Crystal & Space group & System & measured & Theory & Remark & Result \\
\hline
Rb2LiAlF6 & Fm-3m & - & - & PBEsol & without LO-TO splitting & highest phonon wavenumber at q = 0 (without LO–TO splitting) 532 cm^-1 \\
tetragonal Pd$_{2}$CdZn & No. 139 & - & - & PBEsol & - & bulk resistivity at room temperature 3.5 μΩ·cm \\
orthorhombic SrPdIn & No. 62 & - & - & r2SCAN & - & net spin moment 0.00 Bohr magnetons per atom \\
rhombohedral Rb$_{2}$H & No. 166 & - & - & r2SCAN+rVV10 & - & net spin moment 0.00 Bohr magnetons per atom \\
monoclinic RhPS$_{4}$ & No. 12 & - & - & r2SCAN+D4 & - & E$_{form}$ -0.45 eV atom⁻¹ \\
trigonal CdSb$_{2}$O$_{6}$ & No. 162 & temperature: 300, carriers: electrons, doping: 19 & - & r2SCAN & - & AMSET electron mobility along the second-best axis at 300 K 100 cm2/V·s; ratio of POP to total scattering rate for electrons in the pristine crystal at T = 300 K 98 %; polar optical phonon scattering rate of electrons in the pure crystal at 300 K 66.2 per ps; electron mobility at n = 10¹⁹ cm⁻³ and 300 K (AMSET) 113 cm2/V·s; electrical conductivity σ calculated with AMSET for 10¹⁹ cm⁻³ electron doping at 300 K 182 S/cm; maximum n-type thermoelectric figure of merit at 300 K for an assumed κ$_{L}$ 0.09 \\
rhombohedral CsICl$_{2}$ (cesium dichloroiodate) & No. 166 & - & - & HSE06 & - & theoretical direct band gap 3.58 eV \\
tetragonal ZrIn$_{3}$ & No. 139 & - & - & r2SCAN & - & V/N 22.4 Å³ per atom \\
hexagonal Sc$_{2}$Al & No. 194 & - & - & r2SCAN & - & hyperbolic bandwidth 0.00 eV; chroma C* 4; lightness index L* 73; redness (a*) 3; colour coordinate b* 3; lowest principal plasma energy 2.67 eV \\
hexagonal RbZrS$_{2}$ & No. 194 & - & - & r2SCAN & - & V/N 23.7 Å³ per atom \\
rhombohedral sodium hexafluoroarsenate(V) & - & - & - & r2SCAN & - & mass density 3.20 g/cc; signed distance to the hull of all other phases (positive above) -187 meV/atom \\
orthorhombic YSn$_{2}$ & No. 63 & - & - & r2SCAN & - & α²F-weighted log-average phonon energy from r2SCAN 11.3 meV; clean-limit London penetration depth 47 nm; intrinsic coherence length ξ$_{0}$ from r²SCAN 2262 nm; twice the first moment of the Eliashberg function α²F(ω) in r2SCAN 74 meV² \\
orthorhombic NbO$_{2}$F (niobium dioxide fluoride) & No. 65 & - & - & r2SCAN & - & E$_{form}$ -2.98 eV atom⁻¹ \\
tetragonal Mg$_{9}$Se$_{8}$I$_{2}$ & No. 115 & - & - & r2SCAN+rVV10 & - & low-frequency dielectric constant 6.3 \\
cubic HgSi$_{2}$O$_{4}$ & No. 216 & - & - & r2SCAN & - & net spin moment 0.00 Bohr magnetons per atom \\
rhombohedral NaGeBr$_{3}$ & No. 148 & - & - & r2SCAN & - & net spin moment 0.00 Bohr magnetons per atom \\
tetragonal TlBiF$_{4}$ & No. 123 & - & - & r2SCAN+rVV10 & - & net spin moment 0.00 Bohr magnetons per atom \\
orthorhombic In$_{2}$TiO$_{5}$ (indium titanate) & No. 44 & - & - & PBE & - & E$_{form}$ -2.07 eV atom⁻¹ \\
tetragonal ThSn$_{2}$O$_{4}$ & No. 139 & - & - & HSE06 & - & net spin moment 0.00 Bohr magnetons per atom \\
orthorhombic ScSeCl & No. 59 & temperature: 600, doping: 21 & - & scattering in proportion to the density of states in r2SCAN with spin-orbit coupling & - & Seebeck coefficient α with DOS-proportional scattering at an n-type doping level of 10²¹ cm⁻³ and 600 K -110 μV/K; Seebeck coefficient at 600 K and a hole concentration of 10²¹ cm⁻³ with a scattering rate proportional to the density of states 4 μV/K \\
rhombohedral Sr$_{3}$InRhO$_{6}$ & No. 167 & - & - & an independent-particle absorption spectrum (r2SCAN+rVV10, shifted to HSE06's gap) & - & refractive-index anisotropy at 589 nm 0.156; index of refraction n for 589 nm light 2.13; theoretical optical absorption edge minus bandgap 0.66 eV \\
trigonal Bi$_{2}$O$_{3}$ (bismuth sesquioxide) & No. 164 & - & Bi2O3 (phase not stated): band gap 2.8 eV (n-type electrode) & r2SCAN & - & theoretical band gap 1.48 eV \\
orthorhombic FrNa$_{2}$ & No. 74 & - & - & r2SCAN & - & mass density 2.38 g/cc; Fermi-level density of states 0.542 per eV per atom \\
hexagonal LiCu$_{4}$Be & No. 187 & - & - & r2SCAN & - & V/N 12.9 Å³ per atom \\
monoclinic K$_{2}$BeSnSb$_{2}$ & No. 6 & - & - & r2SCAN & - & V/N 32.7 Å³ per atom \\
antifluorite dirubidium telluride & - & - & - & an independent-particle absorption spectrum (r2SCAN, shifted to HSE06's gap) & - & refractive-index anisotropy at 589 nm 0.000; index of refraction n for 589 nm light 1.98; theoretical optical absorption edge minus bandgap 0.20 eV \\
rhombohedral Zn$_{3}$In$_{2}$Se$_{6}$ & No. 146 & - & - & r2SCAN+rVV10 & - & theoretical Kane parameter E$_{p}$ for the transition across the lowest direct bandgap 2.51 eV \\
gamma-CuI & F-43m & - & - & r2SCAN & - & net spin moment 0.00 Bohr magnetons per atom \\
cubic Ta$_{2}$TcOs & No. 225 & - & - & r2SCAN & - & phonon-limited resistivity at 300 K along the most conductive direction (r2SCAN) 29.48 μΩ·cm; r2SCAN electrical resistivity anisotropy ratio (max/min) 1; Ziman resistivity ρ$_{e}$-ph at T = 77 K (r²SCAN) 4.60 μΩ·cm; temperature coefficient of the phonon-limited resistivity at 300 K in r2SCAN 0.36 % per K; Drude scattering time τ at 300 K 6.0 fs; plasma energy ħω_p (r2SCAN) 5.26 eV \\
SnNbO3F & Pna21 & - & - & r2SCAN+rVV10 & - & mass density 5.45 g/cc; cohesive energy E$_{c}$ 5.83 eV atom⁻¹ \\
tetragonal CsAuBrCl$_{2}$ & No. 140 & - & - & r2SCAN+rVV10 & - & V/N 30.4 Å³ per atom \\
monoclinic CuGa$_{2}$S$_{3}$Br & No. 8 & - & - & HSE06 & - & theoretical band gap 2.20 eV \\